Computed values

crystal, symmetry, system, functional, calculated band gap energy at the crystal face [eV]
stannite-type Cu2ZnSiTe4(101) surface, -, "outermost layer a half-occupied layer of Zn, subsurface Te", r2SCAN+rVV10, 0.50
BaSn2O3(010) surface, C2/c, "outermost layer 2 Sn, subsurface 2 O", r2SCAN, 1.05
Ca4SiN4(10-1) surface, P21/c, "outermost layer Ca, subsurface Ca and 2 N", r2SCAN, 1.25
AgSn2TeS3, R-3m, "(01-15) surface, ending in half a plane of Sn over 2 S", r2SCAN+rVV10, 0.10
La5Nb2O12, C2/m, "(11-2) surface, ending in O over NbO4", r2SCAN, 1.00
Ba3InRu2O9, P63/mmc, "(10-10) surface, ending in half a plane of Ba2In2 over O", r2SCAN, 0.23
AgCuPO4(001) surface, Pbca, "outermost layer Cu, subsurface 2 O", r2SCAN, 0.80
Rb3PO4, Pnma, "(100) surface, ending in O over 2 Rb", r2SCAN, 3.53
CuMgVO4(010) surface, Cmcm, "outermost layer 2 O, subsurface Cu", r2SCAN, 1.35
rosiaite-type strontium metaantimonate(10-11) surface, -, "outermost layer O, subsurface O and Sb", r2SCAN, 2.96
half-Heusler YPdBi, F-43m, "(100) surface, ending in half a plane of Pd over YBi", r2SCAN, 0.00
hexagonal moly disilicide(0001) surface, -, "outermost layer MoSi2, subsurface MoSi2", r2SCAN, 0.00
CsCu5Se3(101) surface, Pmma, "outermost layer Cu, subsurface Se", r2SCAN, 0.04
Ge2SiO6, C2/c, "(110) surface, ending in O over Ge", r2SCAN, 4.29
palladium(II) selenite (PdSeO3), P21/m, "(001) surface, outermost layer Se, subsurface 2 O", r2SCAN+rVV10, 1.38
SrCaNi(PO4)2(001) surface, P-1, "outermost layer Ni, subsurface O", r2SCAN+U, 3.43
CdBeS2(110) surface, I-42d, "outermost layer S, subsurface CdBe", r2SCAN, 2.97
NbS2F2(10-2) surface, P-1, "outermost layer a half-occupied layer of S, subsurface a half-occupied layer of S and F", r2SCAN+rVV10, 1.77
lead(II) titanate (PbTiO3), P21/m, "(100) surface, outermost layer Pb, subsurface O", r2SCAN, 3.39
Ba3TeS2, P-3m1, "(10-11) surface, ending in half a plane of Te over Ba", r2SCAN+rVV10, 1.50